Task: estimate the r2SCAN on HSE06 geometries result for S_{O}-Ta_{Hf} in m-hafnia (-1 charge state, total spin 1, O site with 3 bonds to Hf averaging 2.08 Å, approximate point group C1).
Answer: net unpaired spin on all hafnium atoms combined 0.26 electrons, net unpaired spin on all oxygen atoms combined 0.50 electrons, net unpaired spin on all sulfur atoms combined 0.06 electrons and net unpaired spin on all tantalum atoms combined 1.19 electrons